{"compound": "PbHg2SnO5", "space_group": "P3m1", "method": "r2SCAN+D3(BJ)", "D(E) averaged from about 0.2 eV below to about 0.2 eV above E_F [states/eV per atom]": 0.163}
{"compound": "ScTiC2", "space_group": "R-3m", "system": "-1% [0001] uniaxial strain", "method": "DFT (PBEsol)", "D(E) averaged from about 0.2 eV below to about 0.2 eV above E_F [states/eV per atom]": 0.435, "mean Fermi velocity ⟨v_F⟩ [10⁵ m/s]": 5.645, "energy relative to the unstrained structure [meV per atom]": 0.987, "uniaxial tensile stress (negative in compression) [GPa]": -2.559}
{"compound": "VGe2Sb", "space_group": "R3m", "method": "DFT-LDA", "D(E) averaged from about 0.2 eV below to about 0.2 eV above E_F [states/eV per atom]": 0.729, "mean Fermi velocity ⟨v_F⟩ [10⁵ m/s]": 2.505}
{"compound": "YPtSn2", "space_group": "P4/mmm", "method": "DFT (PBEsol)", "D(E) averaged from about 0.2 eV below to about 0.2 eV above E_F [states/eV per atom]": 0.497}
{"compound": "Li2Ag3In3", "space_group": "Cm", "system": "+1.5% biaxial strain in the (001) plane", "method": "DFT (PBE)", "remark": "doubtful: the k-mesh, or the interpolation on it, may be too coarse", "D(E) averaged from about 0.2 eV below to about 0.2 eV above E_F [states/eV per atom]": 0.309}
{"compound": "In2Pb", "space_group": "Fm-3m", "method": "SCAN", "remark": "doubtful", "D(E) averaged from about 0.2 eV below to about 0.2 eV above E_F [states/eV per atom]": 0.238}
{"compound": "NbWSe4", "space_group": "P-6m2", "system": "-4.5% strain along the [1-100] axis, no transverse cell relaxation", "method": "DFT (PBE)", "D(E) averaged from about 0.2 eV below to about 0.2 eV above E_F [states/eV per atom]": 0.466}
{"compound": "Si3Ge2Sn", "space_group": "P3m1", "system": "ε_biax = +2.4% in the (10-10) plane", "method": "LAK", "D(E) averaged from about 0.2 eV below to about 0.2 eV above E_F [states/eV per atom]": 0.047}
{"compound": "GaAlNAs", "space_group": "R3m", "method": "DFT (PBEsol)", "D(E) averaged from about 0.2 eV below to about 0.2 eV above E_F [states/eV per atom]": 0.337}
{"compound": "BeHg2Zn2O5", "space_group": "C2/m", "method": "DFT (PBE)", "D(E) averaged from about 0.2 eV below to about 0.2 eV above E_F [states/eV per atom]": 0.157}
{"compound": "AgHgIn6", "space_group": "P-6m2", "method": "DFT (PBEsol)", "D(E) averaged from about 0.2 eV below to about 0.2 eV above E_F [states/eV per atom]": 0.396}
{"compound": "TaWMo", "space_group": "I4mm", "method": "DFT (PBE)", "D(E) averaged from about 0.2 eV below to about 0.2 eV above E_F [states/eV per atom]": 0.373, "mean Fermi velocity ⟨v_F⟩ [10⁵ m/s]": 8.325}
{"compound": "SnCSi6", "space_group": "R3m", "method": "DFT-LDA", "remark": "doubtful", "D(E) averaged from about 0.2 eV below to about 0.2 eV above E_F [states/eV per atom]": 0.067}
{"compound": "NbW3C2N2", "space_group": "Pmm2", "method": "r2SCAN meta-GGA", "D(E) averaged from about 0.2 eV below to about 0.2 eV above E_F [states/eV per atom]": 0.196}
{"compound": "GdScFe4", "space_group": "F-43m", "system": "pressure: 3 GPa", "method": "DFT (PBEsol)", "remark": "not the ground state", "D(E) averaged from about 0.2 eV below to about 0.2 eV above E_F [states/eV per atom]": 0.953, "degree of spin polarisation around E_F [%]": -7.30, "highest spin moment of any atom [Bohr magnetons]": 6.649}
{"compound": "RuCoNiSi6", "space_group": "I4mm", "system": "pressure: 3 GPa", "method": "r2SCAN meta-GGA", "D(E) averaged from about 0.2 eV below to about 0.2 eV above E_F [states/eV per atom]": 0.314}